| Formula | Symmetry | Case | Method | Remark | Shortest nearest-neighbor distance [Å] |
|---|---|---|---|---|---|
| AsNb2Ni | P2_1/m | - | DFT (r2SCAN) | - | 2.302 |
| Cl3TlZn | C2/m | - | hybrid DFT (HSE06) | - | 2.229 |
| V3Se4 | C2/m | - | DFT (PBEsol) | not the ground state | 2.410 |
| Al3Ga2Zr | C2/c | - | DFT (r2SCAN) | - | 2.595 |
| BiSbSn2Te5 | Cm | - | DFT (r2SCAN) | - | 2.858 |
| OSrY | C2/m | - | DFT (r2SCAN) | - | 2.218 |
| Pb5Se2Te3 | R-3m | - | hybrid DFT (HSE06) | - | 3.108 |
| Al4AsGaP4 | Cm | - | hybrid DFT (HSE06) | - | 2.364 |
| BHf3Se3 | P2_1/m | - | DFT (r2SCAN) | - | 2.358 |
| BaCuSn | C2/m | (010) surface, 4.4 Å film | DFT (r2SCAN) | doubtful | 2.485 |
| FSeZn | C2 | - | hybrid DFT (HSE06) | - | 1.928 |
| In3Ni7 | C2/m | - | DFT (r2SCAN) | - | 2.529 |